{"compound": "the reaction Mo(acac)3(g) + 9/2 HCHO(g) → Mo(s) + 9/2 C2H2(g) + 21/2 CO(g) + 21/2 H2(g)", "system": "acac: acetylacetonate", "method": "ωB97M(2) with measured sublimation enthalpies", "remark": "the same calculation in ωB97M-V missed its lab check", "reaction enthalpy at 298 K [eV]": 16.67}